Calculated properties

compound	symmetry	system	method	remark	result
indium gallium zinc oxide	P2/m	pair made of a H interstitial and a vacancy on the Ga sublattice (H_i–V_Ga), cation-ordered cell, M = 0 μB at charge 0, M = 1 μB at charge -1, metastable structure in charge state 0	HISS	one charge is never the lowest (negative U); a lower electronic state was found; one charge would lose its carrier to a band; the carrier changes its orbital on the way; such barriers missed their lab check, and real ones can be far lower	classical capture barrier from the configuration-coordinate curves (hole capture at charge -1) 0.55 eV; Marcus capture barrier (hole capture at charge -1) 0.51 eV
α-quartz SiO2	P3221	interstitial Si, net spin 0 μB at charge +2 and 1 μB at charge +1, in a metastable form at charge +1	HISS	one vibration describes it poorly; from an extrapolated curve; such barriers missed their lab check, and real ones can be far lower	classical capture barrier from the configuration-coordinate curves (electron capture at charge +2) 0.56 eV